At the PBEsol ΔSCF on r2SCAN+rVV10 geometries level, an O atom (in HO2; bonded to O, and to C of the surface) of reacted O2 (turned into HO2 (with H from the slab, on C)) on 4H-SiC(000-1) surface with each topmost C atom capped by one H atom (coverage 1.02 per nm²) (remark: not checked against measurements; other products may be lower; less sure, as electrons probably drifted into a level that the hole pulls down) shows an O 1s chemical shift referenced to the oxygen atom bonded to 2 H in the free H2O molecule of -3.28 eV. At the PBEsol ΔSCF on r2SCAN geometries level, an added N atom (bonded to 1 W at 1.90 Å and 2 Zr at 2.11 Å; 1.8 Å into the orthorhombic Hf0.5Zr0.5O2 from the electrode's outer plane that the polarization points away from) at N on O's site (1.8 Å into the orthorhombic Hf0.5Zr0.5O2 from the electrode's outer plane that the polarization points away from) in a stack of orthorhombic Hf0.5Zr0.5O2 between W(001) electrodes (remark: atoms' shifts narrowly missed their lab check; one small model of the interface; the oxide's binding energies are probably too high) shows a N 1s XPS peak position in binding energy (E_F = 0, calibrated to one measured peak) of 396.35 eV.